crystal & space group & case & theory & remark & substitution energy [eV] \\
\hline
Ga$_{5}$Al$_{3}$As$_{8}$ & No. 160 & silicon on the aluminum site (SiAl) (site 2 of 3), substituted fraction x = 1/9 & r2SCAN+rVV10 & - & 2.1 \\
Pt9Zn2Sn & P4/mmm & Au substituting for Pt (site 1 of 4), 1 in 18 & DFT (PBEsol) & - & 0.5 \\
RbGaSbH & P3m1 & Si substituting for Sb, 1 in 9 & PET-MAD-S 1.6 (machine-learned potential) & - & 1.6 \\
Pt$_{2}$Cu$_{3}$Al$_{4}$ & No. 10 & palladium on the copper site (PdCu) (next to 5 Al, 2 Cu and 3 Pt), substituted fraction x = 1/12 & MS-PBEl & doubtful: it includes the strain energy of another functional's geometry & -1.2 \\
SrAu$_{3}$Ag$_{2}$ & No. 191 & lithium on the gold site (LiAu), substituted fraction x = 1/18 & DFT (PBEsol) & - & -0.3 \\
Cu$_{2}$GaAlSe$_{4}$ & No. 121 & zinc on the aluminum site (ZnAl), substituted fraction x = 1/5 & DFT (PBEsol) & - & 0.7 \\
LaCoNi & No. 187 & zinc on the cobalt site (ZnCo), substituted fraction x = 1/8 & HSE06 hybrid DFT & - & -7.7 \\
WMoS$_{3}$Se & No. 164 & arsenic on the selenium site (AsSe), substituted fraction x = 1/6 & SCAN+rVV10 & doubtful: it includes the strain energy of another functional's geometry & 1.5 \\
rock salt tantalum carbide & No. 225 & silicon on the carbon site (SiC), substituted fraction x = 1/27 & HSE06 hybrid DFT & - & 4.0 \\
stannite-type Cu$_{2}$HgGeS$_{4}$ & - & arsenic on the mercury site (AsHg), substituted fraction x = 1/4 & HSE06 hybrid DFT & doubtful: it includes the strain energy of another functional's geometry & 2.1 \\
hexagonal perovskite Ba$_{5}$Nb$_{4}$O$_{15}$ & - & calcium on the niobium site (CaNb) (3-fold site), substituted fraction x = 1/4 & HSE06 hybrid DFT & - & 7.6 \\
In$_{7}$GaAs$_{4}$Sb$_{4}$ & No. 6 & selenium on the arsenic site (SeAs) (site 4 of 4), substituted fraction x = 1/8 & r2SCAN meta-GGA & doubtful & -0.3 \\